DFT results

PET-OMat-S (machine-learned potential) run on Al4 Mn8 Ta3 Ti1 [Pm-3m] finished: formation enthalpy = -0.35 eV atom⁻¹
optB86b-vdW run on Rh5PtAl6 [Cmmm] (remark: doubtful: it includes the strain energy of another functional's geometry) finished: formation enthalpy = -1.04 eV atom⁻¹
DFT-r2SCAN run on Au4 Pd3 Ti2 [C2/m] finished: formation enthalpy = -0.48 eV atom⁻¹
DFT-HSE06 run on Ag1 Al1 Te4 Zn2 [I-42m] finished: formation enthalpy = -0.55 eV atom⁻¹
DFT (LDA) run on Mo3 S1 Se7 Ta1 [Pm] (remark: doubtful: it includes the strain energy of another functional's geometry) finished: formation enthalpy = -0.76 eV atom⁻¹
DFT-PBEsol run on Ag1 I4 Li2 Na1 [Aem2] finished: formation enthalpy = -1.10 eV atom⁻¹
DFT (LDA) run on Zr3CN2 [P63/mmc] (remark: doubtful: it includes the strain energy of another functional's geometry) finished: formation enthalpy = -1.71 eV atom⁻¹
HSE06+D3(BJ) run on HfSnPt2S8 [P2/m] (remark: doubtful: it includes the strain energy of another functional's geometry) finished: formation enthalpy = -0.82 eV atom⁻¹
DFT-HSE06 run on Bi1 O8 Sb1 Sr1 Zr1 [Cm] finished: formation enthalpy = -1.95 eV atom⁻¹
vdW-DF-cx run on Ga5Al2As3Sb4 [R3m] (remark: doubtful: it includes the strain energy of another functional's geometry) finished: formation enthalpy = -0.19 eV atom⁻¹
PET-MAD-S 1.6 (machine-learned potential) run on SnZn5S2Se4 [C2/m] finished: formation enthalpy = -0.57 eV atom⁻¹
optB88-vdW run on Hg1 Mg1 S2 [C2/c] (remark: doubtful: it includes the strain energy of another functional's geometry) finished: formation enthalpy = -0.90 eV atom⁻¹